{"formula": "Mg3Zn2Se2Te3", "sg": "Imm2", "case": "on the lattice of Cd3Zn2Se2Te3", "xc": "r2SCAN", "average nearest-neighbor distance [Å]": 2.663, "mean Mg-site bond distance (CN = 4) [Å]": 2.766}
{"formula": "K3VO4", "sg": "Imm2", "xc": "HSE06", "calculated bandgap energy [eV]": 4.53}
{"formula": "Hf₂ZrCrN₂", "sg": "Amm2", "xc": "HISS", "calculated bandgap energy [eV]": 0.00}
{"formula": "SrCaSn", "sg": "F-43m", "xc": "PBEsol0", "calculated bandgap energy [eV]": 1.69}
{"formula": "MgMnNi₄Au₂N₂", "sg": "I4/mmm", "case": "biaxial ε∥ = -2%, (100) plane", "xc": "r²SCAN+rVV10", "remark": "not the ground state", "mean atomic volume [Å3/atom]": 11.4}
{"formula": "Be₃CdZn₃Se₇", "sg": "R3m", "xc": "LDA", "remark": "doubtful: it includes the strain energy of another functional's geometry", "formation energy from the elements [eV/atom]": -0.64}
{"formula": "BaZnGa₂Mg", "sg": "I-4m2", "case": "same cell size and shape as BaZnGa₂Al", "xc": "HSE06", "calculated bandgap energy [eV]": 0.00}
{"formula": "Co₄Pt₅", "sg": "I4/mmm", "xc": "MACE-MPA-0 (machine-learned potential)", "formation energy from the elements [eV/atom]": -0.08}
{"formula": "ZrTiSe₂Te₂", "sg": "P2/m", "xc": "HSE06+D3(BJ)", "bulk modulus K [GPa]": 38}
{"formula": "Cu₃SbS₄", "sg": "P-43m", "case": "ε_[111] = -1.2%, uniaxial", "xc": "r²SCAN+rVV10", "electronic density of states near the Fermi level (within about 0.2 eV) [states/eV per atom]": 0.219}
{"formula": "SrCa₅P₃At₃", "sg": "Cm", "case": "pressurized to 1.5 GPa", "xc": "r2SCAN", "remark": "without LO-TO splitting", "highest phonon wavenumber at q = 0 (without LO–TO splitting) [cm-1]": 279}
{"formula": "Ni₂Ga₂Sn", "sg": "P-3m1", "case": "biaxial ε∥ = -1.5%, (0001) plane", "xc": "PBEsol", "electronic density of states near the Fermi level (within about 0.2 eV) [states/eV per atom]": 0.252, "mean in-plane normal stress in the tension-positive convention [GPa]": -3.445}
{"formula": "TiIr", "sg": "P4/mmm", "xc": "LDA", "electronic density of states near the Fermi level (within about 0.2 eV) [states/eV per atom]": 1.019, "⟨vF⟩ [10⁵ m/s]": 4.195}
{"formula": "NaAg2InCl6", "sg": "R3", "case": "-4.5% biaxial strain in the (0001) plane", "xc": "r2SCAN", "static dielectric constant": 7.5}
{"formula": "In₅GaAs₂P₄", "sg": "C2", "xc": "HISS", "calculated minimum direct band gap [eV]": 1.651, "harmonic mean of the directional hole effective masses [mₑ]": 0.181}
{"formula": "MgGa₂SeS₂Te", "sg": "P1", "xc": "PET-OMat-S (machine-learned potential)", "mean atomic volume [Å3/atom]": 26.3}